First-principles data

Formula & Theory & Remark & Result \\
\hline
Nb0.8Pr0.2O2.3 on GaN & r2SCAN with hybrid band edges & a learned potential made the glass; this method failed a lab check: barrier for electrons; 4f levels left out & conduction band offset (CBO, Nb0.8Pr0.2O2.3 minus GaN) 1.241 eV \\
orthorhombic CuSe2(101)/orthorhombic GeSe(100) & r2SCAN+rVV10 with HSE06 band edges & this method failed a lab check: a barrier's change between two metals on one substrate & φ_Bn 1.26 eV; φ_Bp 0.07 eV \\
rhombohedral B13C2(01-12)/cubic HgF2(110) & r2SCAN+rVV10 with HSE06 band edges & this method failed a lab check: a barrier's change between two metals on one substrate & φ_Bn -0.24 eV; φ_Bp 2.72 eV \\
La5Si3 on Si(001), with segregated Ag & r2SCAN with HSE06 band edges & this method failed its lab check & φ_Bn 0.25 eV; φ_Bp 0.87 eV \\